DFT results

Within r2SCAN+rVV10+SOC, scandium atom replacing tungsten in a free-standing 2H-WS2 monolayer (remark: such values missed their lab check) is found to have a transition level ε(2-/-) measured from the VBM of 1.75 eV, a transition level ε(2-/-) measured down from the CBM of -0.04 eV and a charge-state transition energy E(-1/-2) on the absolute vacuum scale of -3.97 eV.

freestanding 1T-PtS2 monolayer with one Sb adatom was studied in HSE06 (remark: such values missed their lab check), where its transition level ε(0/+) measured from the VBM equals 0.94 eV, its donor ionization energy (0/+) equals 1.75 eV, its charge-state transition energy E(+1/0) on the absolute vacuum scale equals -6.08 eV, its acceptor ionization energy (-/0) equals 1.60 eV, its transition level ε(-/0) measured down from the CBM equals 1.09 eV and its charge-state transition energy E(0/-1) on the absolute vacuum scale equals -5.42 eV.

An oxygen interstitial defect in zinc-blende aluminum phosphide was studied in HSE06 (remark: a lower state may be missing; this method missed its lab check), where its transition level ε(2-/0) measured from the VBM equals 1.73 eV and its transition level ε(2-/0) measured down from the CBM equals 0.55 eV.

Tungsten incorporated on the yttrium sublattice in rhombohedral yttrium oxyfluoride was studied in DD-RSH-CAM (remark: spin-orbit coupling matters here, and is left out; less sure for a partly filled d or f shell; the host's gap may be too wide), where its transition level ε(2+/3+) measured from the VBM equals 3.84 eV, its transition level ε(2+/3+) measured down from the CBM equals 4.68 eV, its transition level ε(+/2+) measured from the VBM equals 4.54 eV, its transition level ε(+/2+) measured down from the CBM equals 3.98 eV, its transition level ε(-/+) measured from the VBM equals 6.22 eV and its transition level ε(-/+) measured down from the CBM equals 2.30 eV.

Carbon incorporated on the oxygen sublattice in m-hafnium oxide (O site type: 3 × Hf at mean 2.08 Å, spin polarization 1 μB at q = +3 and 0 μB at q = +2) was studied in DD-r2SCAN (remark: it has rearranged away from the named sites; one charge is never the lowest (negative U); the spin is unsure), where its transition level ε(2+/3+) measured from the VBM equals 3.50 eV and its transition level ε(2+/3+) measured down from the CBM equals 3.08 eV.

Titanium incorporated on the aluminum sublattice in Al7BN8 [Cm] (ordered alloy, Wyckoff position 4b, coordinated by 4 N at an average distance of 1.90 Å) was studied in G₀W₀@r2SCAN + r2SCAN relaxation energies (remark: less sure for a partly filled d or f shell; a charge may not be stable; the carriers may be the host's own; the host's gap may be too narrow; not converged with the cell's size; not checked against measurements), where its transition level ε(2-/-) measured from the VBM equals 5.16 eV.

Within DD-RSH-CAM, a tantalum interstitial defect in h-boron nitride [P6_3/mmc] (remark: a lower state may be missing; spin-orbit coupling matters here, and is left out; less sure for a partly filled d or f shell; this method missed its lab check) is found to have a transition level ε(+/2+) measured from the VBM of 2.78 eV, a transition level ε(+/2+) measured down from the CBM of 3.95 eV, a transition level ε(0/+) measured from the VBM of 3.78 eV, a donor ionization energy (0/+) of 2.95 eV, an acceptor ionization energy (-/0) of 5.46 eV and a transition level ε(-/0) measured down from the CBM of 1.27 eV.

Within G₀W₀@r2SCAN + r2SCAN relaxation energies, tantalum incorporated on the beryllium sublattice in wurtzite beryllium oxide (remark: spin-orbit coupling matters here, and is left out; less sure for a partly filled d or f shell; an unsure finite-size correction; the host's gap may be too narrow; not converged with the cell's size; not checked against measurements) is found to have a transition level ε(2+/3+) measured from the VBM of 4.01 eV.

The nickel-boron pair (Ni_i–B_Si) in silicon-I (net magnetization 1 μB (q = 0), 0 μB (q = -1)) was studied in HSE06, where its acceptor ionization energy (-/0) equals 0.55 eV and its transition level ε(-/0) measured down from the CBM equals 0.59 eV.

Within HISS, S on O's site in bixbyite In2O3 [Ia-3] (net spin 0 μB at charge +2 and 1 μB at charge +1) (remark: one charge is never the lowest (negative U); this method missed its lab check) is found to have a transition level ε(+/2+) measured from the VBM of 2.71 eV and a transition level ε(+/2+) measured down from the CBM of 0.84 eV.

O_i in a-Ga-Zn-O (Ga:Zn = 1:1) (at a site where it rests at charge 0 as a peroxide ion, with O bonded to Zn at 2.02 Å, Ga at 2.04 Å, Zn at 2.25 Å, and O bonded to Zn at 1.99 Å, Zn at 2.02 Å) was studied in r²SCAN (remark: a learned potential made the glass; not checked against measurements, and a related check on crystals missed; one site in one model), where its transition level ε(2-/0) measured from the VBM equals 0.70 eV.

C on Si's site next to interstitial H in beta-Si3N4 [P63/m] (net spin 1 μB at charge -2 and 0 μB at charge -3, in a metastable form at charge -3) was studied in HSE06 (remark: it has rearranged away from the named sites; one charge is never the lowest (negative U)), where its transition level ε(3-/2-) measured from the VBM equals 4.33 eV and its transition level ε(3-/2-) measured down from the CBM equals 1.43 eV.